Calculated properties

crystal & symmetry & case & theory & remark & result \\
\hline
GaB2P2Sb & P3m1 & - & r²SCAN & - & calculated direct gap E_g,dir 0.621 eV \\
Zn3Mg3S4Se2 & Cm & neutral S vacancy defect (site 2 of 4), 36-atom host supercell & GGA-PBEsol & - & calculated maximum bandgap in the neighbourhood of the Fermi energy 1.375 eV; calculated HOMO-LUMO energy gap ΔE_HL 1.375 eV \\
ordered Ba1.5Sr0.5SH2 & Cm & - & r2SCAN-L & - & ΔE_mix vs. P-3m1 Ba2SH2 and P-3m1 Sr2SH2 9.456 meV/atom \\
Cd2Al10Ag3Au9Sr6 & P2 & close dopant pair & BEEF-vdW & - & electronic DOS in a window of about ±0.4 eV centered on the Fermi energy 0.476 states/eV per atom \\
SrMg2InSn & I4mm & (100) surface, 9.3 Å film & HISS & doubtful & electronic DOS in a window of about ±0.2 eV centered on the Fermi energy 0.292 states/eV per atom \\
Ti2PdGe2 & P4/mbm & - & GGA-PBEsol & - & enthalpy of formation -0.69 eV per atom \\
BiPd2La2 & P4/mbm & neutral Pd vacancy defect, 30-atom host supercell & GGA-PBEsol & - & electronic DOS in a window of about ±0.4 eV centered on the Fermi energy 0.629 states/eV per atom \\
AlSc4Mg3 & P4/mmm & - & GGA-PBEsol & - & electronic DOS in a window of about ±0.4 eV centered on the Fermi energy 0.935 states/eV per atom \\